Calculations on hexagonal Ce3Al with B3LYP yield a formation energy per atom of -0.29 eV/atom. In experiments on it, the formation enthalpy is -22 kcal/mol, or -0.239 eV/atom (298 K).